DFT (PBE) run on H in a dilute Rh–Pt alloy (2 ppm Pt) subjected to +1.5 GPa at 150 °C (remark: positive pressure is hydrostatic tension) finished: E_mig = 0.468 eV, trap binding energy = 0.000453 eV
DFT (PBE) run on H in Rh with 1000 ppm Ti at 136 °C and +1.5 GPa (remark: positive pressure is hydrostatic tension) finished: E_mig = 0.468 eV, trap binding energy = 0.0320 eV
Our DFT code (LDA) run on hydrogen at 500 °C in tungsten with 1000 vacancies per million lattice sites finished: E_mig = 0.152 eV, trap binding energy = 1.24 eV, log10 of the apparent Sieverts constant in mol m⁻³ Pa^(−1/2) = 0.754, log10 of the permeability in mol m⁻¹ s⁻¹ Pa^(−1/2) = -12.85
VASP (PBEsol) run on H in Rh with 10 ppm Ir at 135 °C and +1 GPa (remark: positive pressure is hydrostatic tension) finished: E_mig = 0.547 eV, trap binding energy = -0.00733 eV, log10 of the apparent diffusion coefficient in m²/s = -13.06, log10 of the apparent Sieverts constant in mol m⁻³ Pa^(−1/2) = -1.16
DFT (PBE) run on hydrogen in copper with 100 ppm of titanium at 150°C finished: E_mig = 0.355 eV, trap binding energy = 0.177 eV
VASP (PBEsol) run on hydrogen in iridium with 100 ppm of palladium at 450°C finished: E_mig = 0.513 eV, trap binding energy = 0.193 eV, log10 of the apparent diffusion coefficient in m²/s = -10.10, log10 of the apparent Sieverts constant in mol m⁻³ Pa^(−1/2) = -5.87
DFT (PBE) run on H in W with 200 ppm Hf at 280 °C and +0.8 GPa (remark: positive pressure is hydrostatic tension) finished: E_mig = 0.158 eV, trap binding energy = 0.239 eV
Our DFT code (LDA) run on hydrogen in molybdenum with 100 ppm of ruthenium at 150°C finished: E_mig = 0.117 eV, trap binding energy = 0.133 eV, log10 of the apparent diffusion coefficient in m²/s = -8.566, log10 of the apparent Sieverts constant in mol m⁻³ Pa^(−1/2) = -4.71
Our DFT code (LDA) run on hydrogen in copper with 100 ppm of yttrium at 150°C finished: E_mig = 0.406 eV, trap binding energy = 0.111 eV
DFT (PBE) run on hydrogen in rhodium with 2 ppm of palladium at 150°C finished: E_mig = 0.480 eV, trap binding energy = 0.0287 eV
DFT (PBE) run on H in Pd with 100 ppm vacancies at 25 °C finished: E_mig = 0.251 eV, trap binding energy = 0.150 eV
DFT (PBE) run on hydrogen in copper with 2 ppm of calcium at 150°C finished: E_mig = 0.355 eV, trap binding energy = 0.180 eV
VASP (PBEsol) run on hydrogen in tungsten with 20 ppm of titanium at 280°C finished: E_mig = 0.151 eV, trap binding energy = 0.294 eV, log10 of the apparent diffusion coefficient in m²/s = -8.436
DFT (PBE) run on H in W with 200 ppm Zr at 280 °C and +0.8 GPa (remark: positive pressure is hydrostatic tension) finished: E_mig = 0.158 eV, trap binding energy = 0.268 eV